Within PET-OMat-S (machine-learned potential), Co2Ag2Ru (I4mm, no. 107) (remark: without LO-TO splitting) is found to have a top zone-centre optical mode of 212 cm-1.